{"formula": "4H-carborundum", "case": "Bi(Si), 4H polytype, hexagonal (h) Si site, charge +1, no free-carrier scattering, 1e20 defects/cm³, averaged over directions", "xc": "HSE06 (partly with r2SCAN force constants) + T-matrix and Boltzmann transport", "remark": "the same calculation in r2SCAN missed its lab check on dopants that give free carriers; the defect's scattering is probably a little low; from a small supercell, whose images affect the defect strongly", "phonon thermal conductivity degradation (T = 300 K) [%]": 71, "extra thermal resistivity at T = 300 K [m K/kW]": 5.1}
{"formula": "sapphire (aluminium oxide)", "case": "Si(O), charge +4, Si relaxed off the site, like an interstitial beside a vacancy, no free-carrier scattering, 1e20 defects/cm³, averaged over directions", "xc": "PBEsol (partly with r2SCAN force constants) + T-matrix and Boltzmann transport", "remark": "the same calculation in r2SCAN missed its lab check on dopants that give free carriers; the defect's scattering is probably a little low", "phonon thermal conductivity degradation (T = 300 K) [%]": 36, "extra thermal resistivity at T = 300 K [m K/kW]": 15}
{"formula": "ZnInGaO4 (IGZO)", "sg": "#160", "case": "Sb(Ga), ordered model, charge +2, no free-carrier scattering, 1e20 defects/cm³, averaged over directions", "xc": "HSE06 (partly with r2SCAN force constants) + T-matrix and Boltzmann transport", "remark": "the same calculation in r2SCAN missed its lab check on dopants that give free carriers; the defect's scattering is probably a little low; the real, disordered material conducts heat much less well; probably a little high, from the phonon mesh", "phonon thermal conductivity degradation (T = 300 K) [%]": 12, "extra thermal resistivity at T = 300 K [m K/kW]": 5.1}
{"formula": "rock salt magnesia", "case": "Hf(Mg), charge +2, no free-carrier scattering, 1e20 defects/cm³", "xc": "PBEsol (partly with r2SCAN force constants) + T-matrix and Boltzmann transport", "remark": "the same calculation in r2SCAN missed its lab check on dopants that give free carriers; the defect's scattering is probably a little low", "phonon thermal conductivity degradation (T = 300 K) [%]": 35, "extra thermal resistivity at T = 300 K [m K/kW]": 9.8}